Simulation summary

Formula; Space group; Theory; Formation energy [eV atom⁻¹]
CsFeGe3O8; C2, No. 5; PBE+U; -2.07
SrCdF4; R-3m, No. 166; PET-MAD-S 1.6 (machine-learned potential); -3.38
BaCa2Ti3O9; Cmmm; MACE-MPA-0 (machine-learned potential); -3.22
PbSi4C5; P3m1, No. 156; GGA-PBEsol; 0.25